| Compound | Space group | Case | Theory | Remark | Result |
|---|---|---|---|---|---|
| RuNi4 | #166 | - | DFT (PBEsol) | - | DOS within ~0.2 eV of EF 1.698 states/eV per atom; spin polarization ratio near the Fermi energy -45.76 %; highest spin moment of any atom 0.622 Bohr magnetons |
| infinite-layer LaNiO2 | - | biaxially strained by -2.4% in the (001) plane | LDA+U | - | DOS within ~0.2 eV of EF 0.124 states/eV per atom; spin polarization ratio near the Fermi energy 34.76 %; highest spin moment of any atom 0.832 Bohr magnetons |
| HfTi2 | P6/mmm | on the lattice of HfZr2 | vdW-DF3-opt2 | - | DOS within ~0.2 eV of EF 1.087 states/eV per atom; ⟨vF⟩ 2.049 10⁵ m/s |
| Sc3CoAu2 | P4/mmm | - | DFT (PBEsol) | - | DOS within ~0.2 eV of EF 0.749 states/eV per atom; spin polarization ratio near the Fermi energy 5.15 %; Voigt–Reuss–Hill shear modulus 42.23 GPa; E_VRH 113.2 GPa; elastic stiffness coefficient c11 169.9 GPa; elastic stiffness coefficient c12 80.75 GPa |
| Ti4RhPd | #123 | biaxially strained by -3% in the (001) plane | OFR2 | - | DOS within ~0.2 eV of EF 0.612 states/eV per atom; E_strain 13.13 meV atom⁻¹; mean in-plane stress σ∥ (positive = tensile) -3.805 GPa |
| Zr2PdAl3 | #166 | - | rev-vdW-DF2 | - | DOS within ~0.2 eV of EF 0.992 states/eV per atom |
| Sr2CuAl | R3m | on the lattice of Sr2PtAl | r2SCAN meta-GGA | - | DOS within ~0.2 eV of EF 0.908 states/eV per atom; ⟨vF⟩ 3.340 10⁵ m/s |
| YZn2 | P-62m | - | r2SCAN+SOC | - | DOS within ~0.2 eV of EF 0.752 states/eV per atom |
| CaCd2PdPt | #63 | - | HSE06 hybrid DFT | doubtful | DOS within ~0.2 eV of EF 0.270 states/eV per atom |
| ordered HfZr0.5Ti0.5N | #38 | - | DFT-LDA | - | DOS within ~0.2 eV of EF 0.468 states/eV per atom |
| Sc2B | #164 | in the unit cell of Sc2C | optPBE-vdW | - | DOS within ~0.2 eV of EF 1.489 states/eV per atom; ⟨vF⟩ 2.033 10⁵ m/s |
| TaNi6Sn | P4/mmm | - | LAK | - | DOS within ~0.2 eV of EF 0.538 states/eV per atom |
| Ti3S3Se2Te | #146 | - | rVV10 | - | DOS within ~0.2 eV of EF 0.353 states/eV per atom |
| YAsTe | #129 | P = 3 GPa | DFT (PBEsol) | - | DOS within ~0.2 eV of EF 0.343 states/eV per atom |
| ZnCu3O4 | #25 | - | MS-PBEl | - | DOS within ~0.2 eV of EF 0.232 states/eV per atom; spin polarization ratio near the Fermi energy 12.65 %; highest spin moment of any atom 0.589 Bohr magnetons |
| Ta2AlCo5 | #21 | [100] axis strained uniaxially by +2.4% | PBEsol+SOC | - | DOS within ~0.2 eV of EF 0.972 states/eV per atom; highest spin moment of any atom 0.982 Bohr magnetons; largest single-atom μ_orb (magnitude) 0.067 Bohr magnetons |
| W8Pd | I4/mmm | - | optB88-vdW | - | DOS within ~0.2 eV of EF 0.839 states/eV per atom |
| Nb4VC2N3 | #187 | - | HSE06 hybrid DFT | - | DOS within ~0.2 eV of EF 0.362 states/eV per atom |
| MgAl8 | #139 | - | N12 | doubtful | DOS within ~0.2 eV of EF 0.361 states/eV per atom |
| Hf3VC4 | #139 | - | DFT (PBEsol) | - | DOS within ~0.2 eV of EF 0.354 states/eV per atom; Voigt–Reuss–Hill shear modulus 188.8 GPa; E_VRH 455.1 GPa; elastic stiffness coefficient c11 544.7 GPa; elastic stiffness coefficient c12 108.7 GPa; elastic stiffness coefficient c13 114.1 GPa |
| Ca2RhNiZn | #44 | P = 9 GPa | HSE06 hybrid DFT | - | DOS within ~0.2 eV of EF 0.297 states/eV per atom |
| Sc2Cd | #63 | - | SOGGA | - | DOS within ~0.2 eV of EF 1.186 states/eV per atom |
| MoNiCu2 | #99 | - | r2SCAN meta-GGA | doubtful: the average over energy may be far from the value at the Fermi level itself, and can even change the other way | DOS within ~0.2 eV of EF 0.663 states/eV per atom |
| Nb4W3Mo2 | P-3m1 | - | HSE06 hybrid DFT | - | DOS within ~0.2 eV of EF 0.445 states/eV per atom |
| Mg3Pd3In | #166 | - | r2SCAN+SOC | - | DOS within ~0.2 eV of EF 0.350 states/eV per atom |
| PdAg3 | #139 | - | DFT (PBEsol) | - | DOS within ~0.2 eV of EF 0.285 states/eV per atom; isotropically averaged Drude plasma energy 7.286 eV; basal-plane Drude plasma energy ħω_p 7.121 eV; free-carrier plasma energy in the c direction 7.605 eV; directionally averaged resistivity–mean free path product 10.07 10⁻¹⁶ Ω m²; in-plane ρλ product 10.42 10⁻¹⁶ Ω m² |
| CsCl-type RhAl | - | biaxially strained by -1% in the (110) plane | HSE06 hybrid DFT | - | DOS within ~0.2 eV of EF 0.170 states/eV per atom; ⟨vF⟩ 8.012 10⁵ m/s; E_strain 3.441 meV atom⁻¹; mean in-plane stress σ∥ (positive = tensile) -4.416 GPa |
| NbCuNi6 | Cmmm | at 8 GPa | BEEF-vdW | - | DOS within ~0.2 eV of EF 1.048 states/eV per atom |
| HgSbP | #8 | +1.6% [010] uniaxial strain, lateral dimensions fixed | r2SCAN+D3(BJ) | - | DOS within ~0.2 eV of EF 0.078 states/eV per atom; E_strain 1.572 meV atom⁻¹; uniaxial stress (tension positive) 1.078 GPa |
| MgZr3Pt2PdAl2 | #38 | - | HSEsol | - | DOS within ~0.2 eV of EF 0.319 states/eV per atom |
| Ti4MgC2P | #187 | - | HSE06 hybrid DFT | - | DOS within ~0.2 eV of EF 0.459 states/eV per atom |
| MnRu3Ga2 | #164 | - | r2SCAN+rVV10 | - | DOS within ~0.2 eV of EF 0.596 states/eV per atom; spin polarization ratio near the Fermi energy 34.60 %; highest spin moment of any atom 3.206 Bohr magnetons |